DFT results

AlSiGeTaO8 (I-4m2) by DFT-PBE (remark: doubtful: it includes the strain energy of another functional's geometry) => energy of mixing from AlSi2TaO8 and AlGe2TaO8 in the I-4m2 structure -15.88 meV/atom